Calculated properties

PBEsol run on BiOI, sheet finished: E_vac − E_VBM = 6.29 eV
r2SCAN+SOC run on GeSe6Sn2, free-standing 2D crystal, biaxially strained in plane by +1% finished: E_vac − E_VBM = 6.26 eV
PBEsol run on InCl3, sheet, on the lattice of InBr3 finished: E_vac − E_VBM = 8.24 eV
PBEsol run on As5P, free-standing 2D crystal, biaxially strained in plane by +3% (remark: doubtful) finished: E_vac − E_VBM = 4.37 eV
HSEsol run on Cl2Zn, free-standing 2D crystal, biaxially strained in plane by +1.5% finished: E_vac − E_VBM = 8.85 eV
PBEsol run on AlCl6Sc, free-standing 2D crystal, biaxially strained in plane by +0.75% finished: E_vac − E_VBM = 8.05 eV
HSE12s run on MoO6W, free-standing 2D crystal, biaxially strained in plane by +1.6% (remark: doubtful) finished: E_vac − E_VBM = 9.68 eV
PBEsol run on Bi2Ge2Se5, free-standing 2D crystal, biaxially strained in plane by -0.5% finished: E_vac − E_VBM = 5.40 eV
WC run on Ge2SSe, free-standing 2D crystal finished: E_vac − E_VBM = 4.40 eV
MGGAC run on AsO6SbU, free-standing 2D crystal, biaxially strained in plane by +2% (remark: doubtful) finished: E_vac − E_VBM = 7.03 eV
LDA+U+SOC run on I3Pu, free-standing 2D crystal finished: E_vac − E_VBM = 5.66 eV
PBEsol run on HfS6Sn2, free-standing 2D crystal, biaxially strained in plane by +1.2% finished: E_vac − E_VBM = 6.66 eV
HSE06@PBE run on S3Sb2, free-standing 2D crystal, -1.6% uniaxial strain along the shortest lattice vector finished: E_vac − E_VBM = 5.84 eV
r2SCAN run on S2Sn, free-standing 2D crystal finished: E_vac − E_VBM = 7.12 eV
WC run on As4S3Te3, free-standing 2D crystal (remark: doubtful) finished: E_vac − E_VBM = 5.90 eV
HSE06 run on Br3Pu, free-standing 2D crystal finished: E_vac − E_VBM = 6.63 eV
HSE06@PBE run on GaIn3Te4, free-standing 2D crystal finished: E_vac − E_VBM = 5.72 eV
HSE06 run on InSiTe3, free-standing 2D crystal, biaxially strained in plane by -3% finished: E_vac − E_VBM = 5.44 eV
PBEsol+D3(BJ)+U run on Ag2BrI, free-standing 2D crystal (remark: doubtful) finished: E_vac − E_VBM = 5.83 eV
PBEsol run on Sb4S3Se3, sheet, +1% biaxial strain in its plane (remark: doubtful) finished: E_vac − E_VBM = 5.53 eV
PBEsol run on Se3Sn4Te, free-standing 2D crystal, biaxially strained in plane by +0.75% finished: E_vac − E_VBM = 4.18 eV
PBEsol run on SbScSe3, free-standing 2D crystal, biaxially strained in plane by +1.6% (remark: doubtful) finished: E_vac − E_VBM = 6.24 eV
HSE12 run on Sn2SeTe, sheet, -2.4% biaxial strain in its plane finished: E_vac − E_VBM = 3.88 eV
HSE12 run on Ge2SeTe, free-standing 2D crystal finished: E_vac − E_VBM = 4.50 eV